Simulation summary

adsorbate-free Cu(111) surface, ordered monolayer of the phosphonic acid C4H11O3P (R-PO(OH)2 → RPO3* + H2, R = butyl), molecular coverage 3.64 nm⁻², 1 per periodic cell
functional: r2SCAN+rVV10 on rev-vdW-DF2 geometries
remark: not checked against measurements
ΔE_rxn per molecule (vs uncoated surface + gas, negative if favourable): -0.88 eV
substrate workfunction (WF) before SAM deposition: 4.95 eV

(0001)-oriented α-Al2O3 with a hydroxylated surface (15.3 bridging OH sites/nm²), ordered monolayer of the silanetriol C12H25F3O3Si (O-H* + R-Si(OH)3 → O-Si(OH)2R* + H2O, R = 12,12,12-trifluorododecyl), molecular coverage 3.41 nm⁻², 2 per periodic cell
functional: r2SCAN+rVV10 on rev-vdW-DF2 geometries
remark: not checked against measurements; the silanes aren't cross-linked
ΔE_rxn per molecule (vs uncoated surface + gas, negative if favourable): -1.45 eV